With PET-OMAD-S (machine-learned potential), we obtain for AlAgMg$_{4}$ (space group I422, no. 97) a lowest Γ-point phonon frequency excluding acoustic modes (imaginary reported as negative) of 102.1 cm^-1. Calculations on Mg3CdHg2Te6 (space group C2/m) with GGA-PBEsol (remark: doubtful) yield a direction-averaged optical dielectric constant of 8.500 and a long-wavelength refractive index n$_{∞}$ averaged over polarisation directions of 2.916. With MACE-MPA-0 (machine-learned potential), we obtain for NiNb (space group Cmcm, no. 63) a lowest Γ-point phonon frequency excluding acoustic modes (imaginary reported as negative) of 102.6 cm^-1. With GGA-PBEsol, we obtain for PbSnHf$_{4}$As$_{6}$ (space group I$\bar{4}$2m, no. 121) ((100) biaxial strain, ε = -0.8%) a lowest Γ-point phonon frequency excluding acoustic modes (imaginary reported as negative) of 50.84 cm^-1.